DFT results

[hybrid DFT (HSE06)] 4H-SiC in P6_3mc, Si-site Cu (CuSi), 4H polytype, charge -1, spin 1, on the hexagonal site of Si, about C3v symmetry, nucleus: Cu with 4 C at 2.00 to 2.03 Å, part of the defect and with the most spin (remark: transition-metal guests' couplings missed their lab check; not fully relaxed; the orbital term is left out, and may be large): axial ⁶³Cu hyperfine coupling b (A∥ = a + 2b) = -52.3 MHz
[r2SCAN on HSE06 geometries] α-quartz SiO2, complex of Cu at an interstitial site and Si-site Al (Cu(i)–Al(Si)), charge -1, spin 1/2, about C2 symmetry, nucleus: Cu with 2 O at 2.07 Å and 1 Si at 2.30 Å, part of the defect and with the most spin (remark: transition-metal guests' couplings missed their lab check; this charge is never the stable one; the orbital term is left out, and may be large): axial ⁶³Cu hyperfine coupling b (A∥ = a + 2b) = 39.5 MHz
[DD-PBE0 on HSE06 geometries] wurtzite GaN in P63mc, Cu on Ga's site, charge 0, spin 1, about Cs symmetry, nucleus: Cu with 4 N at 1.96 to 1.99 Å, part of the defect and with the most spin (remark: transition-metal guests' couplings missed their lab check; the orbital term is left out, and may be large): axial ⁶³Cu hyperfine coupling b (A∥ = a + 2b) = 44.0 MHz
[PBEsol on HSE06 geometries] ZnO, complex of O-site N and Zn-site Cu (NO–CuZn), charge 0, spin 1, about C1 symmetry, nucleus: Cu with 1 N at 1.82 Å and 3 O at 1.98 to 2.02 Å, part of the defect and with the most spin (remark: transition-metal guests' couplings missed their lab check; the orbital term is left out, and may be large): axial ⁶³Cu hyperfine coupling b (A∥ = a + 2b) = 102 MHz
[DD-PBE0 on HSE06 geometries] rutile TiO2 in P42/mnm, Cu on Ti's site, charge 0, spin 3/2, about C1 symmetry, nucleus: Cu with 6 O at 1.96 to 1.99 Å, part of the defect and with the most spin (remark: transition-metal guests' couplings missed their lab check; a lower, rearranged state exists; the orbital term is left out, and may be large): axial ⁶³Cu hyperfine coupling b (A∥ = a + 2b) = -9.07 MHz
[DD-PBE0 on HSE06 geometries] cubic In2O3, In-site Cu (CuIn), charge +1, spin 3/2, on the In site with 6 O at a mean 2.18 Å, about C1 symmetry, nucleus: Cu with 6 O at 1.99 to 2.08 Å, part of the defect and with the most spin (remark: transition-metal guests' couplings missed their lab check; the ground state is unsure; the orbital term is left out, and may be large): axial ⁶³Cu hyperfine coupling b (A∥ = a + 2b) = -14.7 MHz
[r2SCAN on HSE06 geometries] monoclinic HfO2 in P21/c, Cu on Hf's site, charge -1, spin 1, about C1 symmetry, nucleus: Cu with 6 O at 1.92 to 2.31 Å, part of the defect and with the most spin (remark: transition-metal guests' couplings missed their lab check; the ground state is unsure; the orbital term is left out, and may be large): axial ⁶³Cu hyperfine coupling b (A∥ = a + 2b) = -12.8 MHz
[r2SCAN on HSE06 geometries] zinc blende SiGe, Si-site Cu (CuSi), an ordered alloy, charge 0, spin 1/2, about Cs symmetry, nucleus: Cu with 4 Ge at 2.33 to 2.39 Å, part of the defect, 2.39 Å from the atom with the most spin (remark: transition-metal guests' couplings missed their lab check; not the lowest state that a search found; not HSE06's ground state; probably depends on the cell's size; a mean over unlike nuclei or directions; sensitive to the k-mesh; rough, as it's sensitive to the k-mesh; the orbital term is left out, and may be large): axial ⁶³Cu hyperfine coupling b (A∥ = a + 2b) = 48.7 MHz
[DD-PBE0 on HSE06 geometries] sinoite (Si2N2O), Si-site Cu (CuSi), charge -2, spin 1/2, about C1 symmetry, nucleus: Cu with 1 O at 1.85 Å and 3 N at 1.89 to 2.02 Å, part of the defect and with the most spin (remark: transition-metal guests' couplings missed their lab check; the orbital term is left out, and may be large): axial ⁶³Cu hyperfine coupling b (A∥ = a + 2b) = 254 MHz
[DD-PBE0 on HSE06 geometries] HfZrO4 in Pc, Hf-site Cu (CuHf), polar orthorhombic phase, Hf and Zr in alternate (001) planes, charge -2, spin 1/2, about C1 symmetry, nucleus: Cu with 5 O at 1.99 to 2.21 Å, part of the defect and with the most spin (remark: transition-metal guests' couplings missed their lab check; the orbital term is left out, and may be large): axial ⁶³Cu hyperfine coupling b (A∥ = a + 2b) = -287 MHz
[r2SCAN on HSE06 geometries] diamond (C), Cu on a lattice site (CuC), charge 0, spin 3/2, about Td symmetry, nucleus: Cu with 4 C at 1.79 Å, part of the defect and with the most spin (remark: transition-metal guests' couplings missed their lab check; the orbital term is left out, and may be large): axial ⁶³Cu hyperfine coupling b (A∥ = a + 2b) = 0.00 MHz
[PBEsol on HSE06 geometries] monoclinic ZrO2 in P21/c, Cu on Zr's site, charge -2, spin 1/2, about C1 symmetry, nucleus: Cu with 4 O at 1.91 to 2.10 Å, part of the defect and with the most spin (remark: transition-metal guests' couplings missed their lab check; the orbital term is left out, and may be large): axial ⁶³Cu hyperfine coupling b (A∥ = a + 2b) = -225 MHz